Simulation summary

[r2SCAN-D4//ωB97X-D3(BJ)] dissociative attachment process e + HfCl4(NH3) → Cl⁻ + HfCl3(NH3) in the gas phase (remark: not checked against measurements): thermodynamic threshold energy at 0 K = 1.61 eV
[PBE0-D3(BJ)//ωB97X-D3(BJ)] gas-phase dissociative electron attachment e⁻ + TiCp(OMe)3 → Ti(OMe)3⁻ + Cp (remark: not checked against measurements): thermodynamic threshold energy at 0 K = 2.98 eV
[ωB97M-V//ωB97X-D3(BJ)] gas-phase dissociative electron attachment e⁻ + AlMe2(AsH3) → AlMe2⁻ + AsH3 (remark: not checked against measurements): thermodynamic threshold energy at 0 K = -0.70 eV
[ωB97M-V//ωB97X-D3(BJ)] gas-phase EI fragmentation FeH2(CO) + e⁻ → [FeH(CO)]⁺ + H + 2e⁻ (remark: not checked against measurements; a ground state's spin is unsure): thermodynamic threshold energy at 0 K = 9.61 eV
[PBE0-D3(BJ)//ωB97X-D3(BJ)] gas-phase EI fragmentation WCl3Br + e⁻ → [WCl2Br]⁺ + Cl + 2e⁻ (remark: not checked against measurements; a ground state's spin is unsure): thermodynamic threshold energy at 0 K = 11.99 eV
[PBE0-D3(BJ)//ωB97X-D3(BJ)] the gas-phase dissociative electron attachment e⁻ + SiHMe → SiH⁻ + CH3 (remark: not checked against measurements): thermodynamic threshold energy at 0 K = 1.70 eV
[ωB97M-V//ωB97X-D3(BJ)] gas-phase ion-pair dissociation e⁻ + MoO2FCl → MoOFCl⁺ + O⁻ + e⁻ (remark: not checked against measurements; unsure, as CCSD(T) disagrees): thermodynamic threshold energy at 0 K = 13.90 eV
[PBE0-D3(BJ)//ωB97X-D3(BJ)] gas-phase EI fragmentation GeCl2(NH2) + e⁻ → [GeCl(NH2)]⁺ + Cl + 2e⁻ (remark: not checked against measurements): thermodynamic threshold energy at 0 K = 11.45 eV
[ωB97M-V//ωB97X-D3(BJ)] gas-phase EI fragmentation NiI(NH2) + e⁻ → [Ni(NH2)]⁺ + I + 2e⁻ (remark: not checked against measurements): thermodynamic threshold energy at 0 K = 10.48 eV
[B2GP-PLYP-D3(BJ)//ωB97X-D3(BJ)] gas-phase EI fragmentation TiCl2(OH) + e⁻ → [TiCl(OH)]⁺ + Cl + 2e⁻ (remark: not checked against measurements): thermodynamic threshold energy at 0 K = 12.11 eV
[r2SCAN-D4//ωB97X-D3(BJ)] the gas-phase dissociative electron attachment e⁻ + Te(SH) → Te⁻ + SH (remark: not checked against measurements): thermodynamic threshold energy at 0 K = 0.43 eV
[CCSD(T)//ωB97X-D3(BJ)] gas-phase ion-pair dissociation e⁻ + SbOBr2 → SbOBr⁺ + Br⁻ + e⁻ (remark: not checked against measurements): thermodynamic threshold energy at 0 K = 7.65 eV
[r2SCAN-D4//ωB97X-D3(BJ)] gas-phase dissociative electron attachment e⁻ + GeF4(SMe2) → GeF4⁻ + Me2S (remark: not checked against measurements): thermodynamic threshold energy at 0 K = -0.97 eV
[PBE0-D3(BJ)//ωB97X-D3(BJ)] gas-phase dissociative ionization e⁻ + Rh(Me-amd) → Rh + Me-amd⁺ (rearranged) + 2 e⁻, Me-amd: N,N'-dimethylacetamidinato (remark: not checked against measurements; a ground state's spin is unsure; an atom's spin-orbit lowering may be too small): thermodynamic threshold energy at 0 K = 10.94 eV
[B2GP-PLYP-D3(BJ)//ωB97X-D3(BJ)] the gas-phase dissociative electron attachment e⁻ + C2F2 → C2F⁻ + F, parent molecule: difluoroacetylene (remark: not checked against measurements): thermodynamic threshold energy at 0 K = 2.17 eV
[r2SCAN-D4//ωB97X-D3(BJ)] ionizing electron–RuH(CO)2 collision in the gas phase that yields the RuH(CO) cation, a neutral CO fragment and 2 free electrons (remark: not checked against measurements): thermodynamic threshold energy at 0 K = 10.05 eV